{"compound": "Ti4Cu3", "space_group": "P6/mmm", "method": "r2SCAN", "volume [Å³/atom]": 14}
{"compound": "ZrTa2SiC4", "space_group": "P3m1", "system": "(11-20)-oriented surface, 8.4 Å film", "method": "r2SCAN", "remark": "doubtful: it includes the strain energy of another functional's geometry", "surface energy σ [J m-2]": 1.7}
{"compound": "Fe2PtNi", "space_group": "I4/mmm", "system": "(100) surface, 7.3 Å film", "method": "r2SCAN+rVV10", "magnetic moment per atom [Bohr magnetons per atom]": 1.8}
{"compound": "CsHgBrICl", "space_group": "P2_1/m", "method": "r2SCAN", "average I nearest-neighbor distance [Å]": 2.760, "average Cl nearest-neighbor distance [Å]": 2.492}
{"compound": "TaNb2VN4", "space_group": "P3m1", "method": "r2SCAN", "volume [Å³/atom]": 10}
{"compound": "Ca5Cu2Cd", "space_group": "Fmmm", "system": "Na-on-Ca substitution (NaCa) (9-fold site), 1 in 20", "method": "PBEsol", "substitutional energy [eV]": 0.6}
{"compound": "Ge2Si", "space_group": "P1", "system": "Bi-on-Ge substitution (BiGe) (site 2 of 8), 1 in 16", "method": "HSE06", "calculated largest gap near E_F [eV]": 0.385, "calculated HOMO-LUMO energy gap ΔE_HL [eV]": 0.000}
{"compound": "HfAuIn", "space_group": "I4/mmm", "system": "neutral In vacancy, 30-atom cell, from the pure elements", "method": "r2SCAN", "formation energy [eV]": 1.4}
{"compound": "Y2Ge3N4O3", "space_group": "P-42_1m", "method": "PBEsol", "elastic stiffness coefficient c13 [GPa]": 73.58, "elastic stiffness coefficient c33 [GPa]": 246.8, "elastic stiffness coefficient c44 [GPa]": 58.63, "VRH Poisson's ratio": 0.283, "polycrystalline longitudinal sound velocity [km s⁻¹]": 6.590, "transverse wave speed c_T in a polycrystalline solid [km s⁻¹]": 3.625}
{"compound": "Sr8AsP5", "space_group": "I-4", "system": "neutral H in an interstitial position (H_i), 28-atom cell", "method": "HSE06", "density of states within about 0.4 eV of the Fermi energy [states/eV per atom]": 0.615}
{"compound": "Zr3Se4Te2", "space_group": "C2/m", "method": "rVV10", "volume [Å³/atom]": 28}
{"compound": "Hf2Ni12P7", "space_group": "P-6", "system": "W-on-Hf substitution (WHf) (18-fold site), 1 in 4", "method": "PBEsol", "substitutional energy [eV]": 3.3}
{"compound": "V2W7", "space_group": "P-3m1", "method": "optB88-vdW", "remark": "doubtful: it includes the strain energy of another functional's geometry", "formation energy from the elements [eV per atom]": -0.1}
{"compound": "ScZr2Ni2", "space_group": "P4/mbm", "method": "PBEsol", "density of states within about 0.2 eV of the Fermi energy [states/eV per atom]": 0.976, "G_H [GPa]": 35.38, "polycrystalline Young's modulus (Hill) [GPa]": 97.01, "elastic stiffness coefficient c11 [GPa]": 156.4, "elastic stiffness coefficient c12 [GPa]": 125.7, "elastic stiffness coefficient c13 [GPa]": 95.40}
{"compound": "titanium disilicide (TiSi2)", "space_group": "P3_212", "system": "Sn-on-Si substitution (SnSi), 1 in 18", "method": "SOGGA", "density of states within about 0.4 eV of the Fermi energy [states/eV per atom]": 0.413}
{"compound": "Sr2Sc2Bi2S", "space_group": "I4/mmm", "system": "(100)-oriented surface, 12.2 Å film", "method": "PBEsol", "vacuum work function [eV]": 3.0}